formula & space group & case & functional & remark & result \\
\hline
PdAuSn8 & #21 & - & DFT-PBEsol & - & length of lattice vector a 6.491 Å; lattice parameter b 11.57 Å; lattice parameter c 6.424 Å; calculated density 8.626 g cm⁻³; mean distance to the closest neighbouring atom 2.795 Å; shortest interatomic contact 2.787 Å \\
Mo2CuAl5 & #123 & neutral Al-site vacancy (next to 6 Al, 2 Cu and 4 Mo), 32-atom cell, chemical potentials of the pure elements & LAK & doubtful: it includes the strain energy of another functional's geometry & formation energy 3.28 eV \\
MnCoB2 & Pmn21 & - & SevenNet-0 (machine-learned potential) & without LO-TO splitting & highest phonon wavenumber at q = 0 (without LO–TO splitting) 739 cm⁻¹ \\
TiSiC2 & P3m1 & (11-20) surface, 9.7 Å film & HSEsol & - & valence band maximum below the vacuum level 4.70 eV \\
Li2TaNbO6 & R-3 & - & DFT-PBEsol & - & incompressibility 149 GPa \\
CsCl-type IrAl & - & Fe replacing Al, 1 out of 16 & RPBE & - & total spin moment m_s of the cell 4.088 μ_B; largest on-site spin moment 3.096 μ_B \\
ordered In0.8Al0.2P(11-20) & #160 & 6.2 Å thick film & DFT-PBE & - & specific surface energy 0.65 J/m^2 \\
In3GaSe2S2 & R3m & under +2.4% of biaxial strain in the (0001) plane (on the ordered crystal's own axes) & rev-vdW-DF2 & - & length of lattice vector a 3.994 Å; lattice parameter c 48.05 Å \\
TiPBr & #59 & free-standing 2D crystal, thickness 1 layer & DFT (LDA) & - & calculated E_gap 0.00 eV \\
TiTaNbC3 & #156 & Zr replacing Ti, 1 out of 4 & DFT-PBE & - & energy of substitution 0.20 eV \\
HfTiGe2 & Amm2 & (010) surface, 3.8 Å film & DFT-PBEsol & - & work function Φ 4.13 eV \\
ordered MgGe0.5Si0.5O3 & #146 & neutral Mg-site vacancy (site 1 of 2), supercell of 40 atoms & DFT-PBE & - & total spin moment m_s of the cell 2 μ_B; largest on-site spin moment 0.209 μ_B \\
Zr2S3O & #26 & - & DFT-r2SCAN & doubtful: the cell and its end members may not have kept one structure & energy relative to the composition-weighted average of ZrO2 and ZrS2 in their Pnma forms 48.37 meV/atom \\
In2GaP3(11-20) & #156 & 6.1 Å thick film & HSE06@PBE & - & valence band maximum below the vacuum level 5.69 eV \\
FeOCl-type ZrNBr & - & free-standing 2D crystal, thickness 1 layer & PBE+D2 & - & E_vac − E_CBM 4.56 eV \\
tetragonal AgGaS2(110) & - & 18.0 Å thick film & SevenNet-l3i5 (machine-learned potential) & - & specific surface energy 0.35 J/m^2 \\